Calculated properties

* low clinoenstatite MgSiO₃, biaxial ε∥ = -0.8%, (010) plane: PBEsol reciprocal of the direction-averaged inverse hole effective mass 5.822 mₑ, strain energy 0.979 meV per atom, mean biaxial stress (tension positive) -1.951 GPa
* In6Se5S, sheet, -2% uniaxial strain along a shortest lattice vector: r2SCAN (remark: doubtful) reciprocal of the direction-averaged inverse hole effective mass 4.962 mₑ
* NbSc₂NaO₆ (space group P4mm, No. 99): PBE (remark: doubtful) reciprocal of the direction-averaged inverse hole effective mass 1.671 mₑ
* orthorhombic SrSnO3 (space group Pnma): r2SCAN (remark: doubtful) reciprocal of the direction-averaged inverse hole effective mass 1.877 mₑ
* Ge4Sn2S4TeSe (space group Amm2): PBE reciprocal of the direction-averaged inverse hole effective mass 0.165 mₑ
* anti-K2NiF4-type Ca₄As₂O, +1% uniaxial deformation along [001]: PBEsol reciprocal of the direction-averaged inverse hole effective mass 0.328 mₑ, strain energy 0.650 meV per atom, uniaxial stress σ (positive in tension) 1.019 GPa
* Li2SrTa2O7 (space group I4/mmm), +3% uniaxial strain along [001], other dimensions held: PBE reciprocal of the direction-averaged inverse hole effective mass 1.711 mₑ, strain energy 3.012 meV per atom, uniaxial stress σ (positive in tension) 3.060 GPa
* Na2SiO3 (space group Cmc21), +2% biaxial strain in the (010) plane, other dimensions held: WC (remark: doubtful) reciprocal of the direction-averaged inverse hole effective mass 3.247 mₑ
* NbNaSe₂ (space group P6₃/mmc, No. 194), biaxial ε∥ = +2.4%, (0001) plane: r2SCAN reciprocal of the direction-averaged inverse hole effective mass 0.692 mₑ
* FeO4 (space group C2/c), on the lattice of RuO4: r2SCAN+rVV10 (remark: doubtful) reciprocal of the direction-averaged inverse hole effective mass 3.163 mₑ
* In7P6As (space group Cm): PBEsol reciprocal of the direction-averaged inverse hole effective mass 0.086 mₑ, modulus of rigidity (Hill average) 31.43 GPa, polycrystalline Young's modulus (Hill) 81.23 GPa, Poisson's ratio (Voigt–Reuss–Hill average) 0.292, empirically predicted hardness HV 4.746 GPa
* ordered In₀.₇₅Ga₀.₂₅Se₀.₇₅S₀.₂₅ (space group P3m1, No. 156), +0.8% uniaxial deformation along [112̄0]: PBE+D3(BJ) reciprocal of the direction-averaged inverse hole effective mass 0.131 mₑ, strain energy 0.335 meV per atom, uniaxial stress σ (positive in tension) 0.500 GPa
* ordered In₀.₅Ga₀.₂₅Al₀.₂₅As₀.₅P₀.₅ (space group Pmm2, No. 25), under +3% shear between [100] and [010]: LDA reciprocal of the direction-averaged inverse hole effective mass 0.130 mₑ, strain energy 1.671 meV per atom, σ_shear 0.761 GPa
* ordered BaZr₀.₅Ti₀.₅O₃ (space group Fm3̄m, No. 225): PBEsol (remark: doubtful) reciprocal of the direction-averaged inverse hole effective mass 1.194 mₑ
* Na2CO3 (space group C2/m): PBE (remark: doubtful) reciprocal of the direction-averaged inverse hole effective mass 3.175 mₑ
* Hf2ZrTiO8 (space group Pmm2): LDA reciprocal of the direction-averaged inverse hole effective mass 1.582 mₑ
* ScAuK₂Cl₆ (space group Fm3̄m, No. 225): r2SCAN reciprocal of the direction-averaged inverse hole effective mass 0.832 mₑ
* ordered Ga₀.₂₅Al₀.₇₅N (space group Cm, No. 8): PBEsol reciprocal of the direction-averaged inverse hole effective mass 0.634 mₑ
* ordered LiTa₀.₅Nb₀.₅O₃ (space group R3̄, No. 148), ε_biax = +2% in the (0001) plane, all other strains zero: PBEsol (remark: doubtful) reciprocal of the direction-averaged inverse hole effective mass 1.984 mₑ, strain energy 7.393 meV per atom
* SnAl₂SrO₆ (space group I4̄2m, No. 121), pressurized to 4 GPa: PBEsol reciprocal of the direction-averaged inverse hole effective mass 1.155 mₑ
* WZrO₅ (space group I4mm, No. 107): LAK (remark: doubtful) reciprocal of the direction-averaged inverse hole effective mass 1.610 mₑ
* CaGeCl4 (space group P4/nmm): rev-vdW-DF2 reciprocal of the direction-averaged inverse hole effective mass 1.281 mₑ
* monoclinic ZrO₂ (space group P2₁/c, No. 14), biaxial ε∥ = -4.5%, (001) plane: GLLB-SC reciprocal of the direction-averaged inverse hole effective mass 1.148 mₑ
* AlB₃As₄ (space group P6̄m2, No. 187): r2SCAN+rVV10 reciprocal of the direction-averaged inverse hole effective mass 0.493 mₑ
* Mn₂MgSe₃ (space group Cmcm, No. 63): PBE reciprocal of the direction-averaged inverse hole effective mass 0.302 mₑ, maximum local spin moment 4.020 μB
* Cu2GaAlSe4 (space group I-4), +3% uniaxial strain along [100]: PBE reciprocal of the direction-averaged inverse hole effective mass 0.205 mₑ
* CdZnSe2 (space group P3m1): SCAN reciprocal of the direction-averaged inverse hole effective mass 0.282 mₑ
* TaNbV2O10 (space group Pm), +2% uniaxial strain along [010]: revPBE reciprocal of the direction-averaged inverse hole effective mass 2.397 mₑ
* h-BN, biaxial ε∥ = -1.5%, (0001) plane: rev-vdW-DF2 (remark: doubtful) reciprocal of the direction-averaged inverse hole effective mass 1.125 mₑ
* ordered In₀.₆₂₅Ga₀.₁₂₅Al₀.₂₅N (space group Cm, No. 8), biaxial ε∥ = -3.6%, (001) plane: r2SCAN reciprocal of the direction-averaged inverse hole effective mass 0.397 mₑ, strain energy 32.06 meV per atom, mean biaxial stress (tension positive) -10.59 GPa
* ScHO₂ (space group Cmc2₁, No. 36), pressurized to 6 GPa: r2SCAN+rVV10 (remark: doubtful) reciprocal of the direction-averaged inverse hole effective mass 1.015 mₑ
* ilmenite-type TiZnO₃ (space group R3̄, No. 148): PBEsol reciprocal of the direction-averaged inverse hole effective mass 1.405 mₑ